PET-OMat-S (machine-learned potential) gives In2BiSe (space group R-3m) a mean atomic volume of 28.8 Å3/atom.
DFT (r2SCAN) gives tetragonal In₂SSn (space group I4̄2d, tetragonal) (-1.5% biaxial strain in the (001) plane) (remark: without LO-TO splitting) a highest Γ-point phonon frequency of 229 cm-1.
PET-OMAD-S (machine-learned potential) predicts that rhombohedral BrPb₂Sb (space group R3̄m, rhombohedral) has a bulk modulus B0 of 41 GPa.
DFT-LDA gives orthorhombic AuSi₂SrZn (space group F222, orthorhombic) an electronic density of states near the Fermi level (within about 0.4 eV) of 0.240 states/eV per atom.
hybrid DFT (HSE06) gives Mg2CdZn2Te5 (space group R3m) (remark: without LO-TO splitting) a highest Γ-point phonon frequency of 285 cm-1.
r²SCAN+D3(BJ)-ATM predicts that rhombohedral O₁₂Tl₆W (space group R3̄, rhombohedral) (remark: doubtful: it includes the strain energy of another functional's geometry) has a heat of formation of -1.14 eV/atom.
DD-r²SCANH gives cubic AlAuTi (space group F4̄3m, cubic) (on the lattice of HfAuAl) a calculated minimum direct energy gap of 1.071 eV.
rMGGAC gives rhombohedral AuInS₂ (space group R3̄m, rhombohedral) (remark: doubtful) a harmonic mean of the directional hole effective masses of 0.648 m0.
DFT (r2SCAN) predicts that tetragonal zircon bismuth orthovanadate has a calculated minimum direct energy gap of 2.868 eV.
DFT-LDA predicts that cubic ordered Sr₀.₅Ca₀.₅Cu (space group Fm3̄m, cubic) has an electronic density of states near the Fermi level (within about 0.2 eV) of 0.723 states/eV per atom and a Fermi-surface average of vF of 5.519 10⁵ m/s.
DFT (PBEsol) predicts that hexagonal GaPdSc (space group P6̄m2, hexagonal) has a lowest q = 0 optical phonon frequency ν_opt (minus sign if imaginary) of 100.7 cm-1, a phonon contribution to the basal-plane electrical resistivity at 300 K of 57.77 μΩ·cm, a phonon-limited resistivity along the c axis at 300 K of 39.86 μΩ·cm, an EPC constant λ of 0.782 and a mean free path of electrons at 300 K of 2.761 nm.
DFT (PBEsol) gives monoclinic AlGa₃N₃P (space group Cm, monoclinic) a lowest q = 0 optical phonon frequency ν_opt (minus sign if imaginary) of 99.12 cm-1.
DFT (r2SCAN) gives Ca4AgZn (space group P4/mmm) an electronic density of states near the Fermi level (within about 0.2 eV) of 0.892 states/eV per atom, a free-carrier plasma energy averaged over all directions of 4.425 eV, an in-plane Drude plasma frequency of 4.299 eV, a bare c-axis plasma frequency ωp,c of 4.667 eV, a direction-averaged ρλ of 15.27 10⁻¹⁶ Ω m² and an ab-plane ρ × λ of 15.39 10⁻¹⁶ Ω m².
r²SCAN+rVV10 gives monoclinic CdFI₂Tl (space group P2₁/m, monoclinic) (on the lattice of TlCdFBr2) a lowest q = 0 optical phonon frequency ν_opt (minus sign if imaginary) of 37.20 cm-1.
HSE06+D3 predicts that orthorhombic chlorine azide (space group Cmc2₁, orthorhombic) (at 2 GPa) has a calculated minimum direct energy gap of 3.697 eV.
DFT (PBEsol) predicts that orthorhombic AsMg₂N₃ (space group Cmc2₁, orthorhombic) has a vt (polycrystal) of 4.301 km/s and a Debye temperature from elastic constants of 622.5 K.
optB88-vdW predicts that monoclinic S₄WZn (space group P2/c, monoclinic) has a mean atomic volume of 21.0 Å3/atom.
DFT (r2SCAN) predicts that orthorhombic Au₂SSe₃Tl₂ (space group Amm2, orthorhombic) (+2.4% uniaxial strain along [010]) has a mean atomic volume of 27.5 Å3/atom.
vdW-DF3-opt2 gives TiAu3 (space group P4/mmm) a mean atomic volume of 17.1 Å3/atom.
rMS-RPBEl predicts that PdPt5Ag2 (space group Immm) (+1.6% uniaxial strain along [001], other dimensions held) has an electronic density of states near the Fermi level (within about 0.2 eV) of 0.944 states/eV per atom, an elastic strain energy of 3.454 meV atom⁻¹ and a uniaxial stress σ (positive in tension) of 4.371 GPa.
DFT-LDA gives trigonal InS₃Si (space group P3̄1m, trigonal) (-0.5% biaxial strain in the (0001) plane) a calculated minimum direct energy gap of 1.920 eV.
DFT (r2SCAN) predicts that tetragonal GeRu₂SiY (space group I4mm, tetragonal) (remark: without LO-TO splitting) has a highest Γ-point phonon frequency of 398 cm-1.
DFT (PBEsol) gives rhombohedral Ag₂AlSr (space group R3m, rhombohedral) (on the lattice of SrAg2Zn) a phonon contribution to the basal-plane electrical resistivity at 300 K of 12.60 μΩ·cm, a phonon-limited resistivity along the c axis at 300 K of 63.48 μΩ·cm, an EPC constant λ of 0.465 and a mean free path of electrons at 300 K of 7.226 nm.
PBEsol+D3 gives orthorhombic CsF₅GaRb (space group Pmmm, orthorhombic) a me* of 0.58 m0.